vdW-DF-cx gives Cr2PtRh5 in P4/mmm (far pair) a DOS within ~0.4 eV of EF of 1.054 states/eV per atom, a spin polarisation in the vicinity of the Fermi level of 34.72 %, a total spin moment ms of the cell of 6.169 μ_B and a maximum local spin moment of 2.136 μ_B. HSE06 hybrid DFT predicts that the (100) Mg2Y2Cu surface in Ibam, orthorhombic (thickness t = 9.5 Å) has a DOS within ~0.2 eV of EF of 0.788 states/eV per atom. PBEsol+D3(BJ) predicts that the (10-11) Mg4Zn3 surface in P63/m, hexagonal (thickness t = 7.7 Å) (remark: doubtful: it includes the strain energy of another functional's geometry) has a γ_surf of 1.23 J m⁻². DFT (PBEsol) gives a slab model of the (110) surface of LaPtAs (approximately 7 Å thick, indexed in the ordered unit cell, with Y on the outermost La sites) a mean nearest-neighbour (NN) spacing of 2.613 Å, a geometric thickness (center to center of the outermost atoms) of 6.282 Å and a distance from a substituent to the closest unsubstituted atom of the slab of 2.841 Å. DFT (PBEsol) predicts that the (001) RbBS3 surface in P21/c, monoclinic (thickness t = 5.6 Å) has an electron affinity (EA) of 2.65 eV. r2SCAN meta-GGA gives the (001) surface of Rb2GeBr2I2 in I4/mmm (9.1 Å film) a γ_surf of 0.08 J m⁻². SCAN+rVV10 predicts that Mg2Cd4SeTe5 in P3m1 has a calculated max. energy gap near EF of 0.915 eV and a calculated highest occupied to lowest unoccupied eigenvalue gap of 0.915 eV. HSE06 hybrid DFT predicts that Hf2Ni3 in Cmce, orthorhombic has a formation energy per atom of -0.33 eV/atom.